Computed values

DFT (r2SCAN) gives monoclinic Y₂FeCoGe₂C (Cm) a DOS at EF of 0.40 per eV per atom.
DFT (r2SCAN) gives orthorhombic BaAgSi (Immm) a DOS at EF of 0.56 per eV per atom.